formula & space group & theory & remark & result \\
\hline
SnTi₂O₄ & P-4, No. 81 & r2SCAN+U+rVV10 & the magnetic order is undecided & largest atom-resolved magnetic moment 0.63 μB; μ_0M_s 0.02 T; spin polarization ratio at the Fermi energy (absolute value) 12 %; ferromagnetic stabilization energy relative to the lowest competing magnetic order -4 meV per magnetic atom \\
ZnPt₄Pd₆Co₄ & I4/mmm, No. 139 & PBEsol & - & atomic volume 14 A^3/atom \\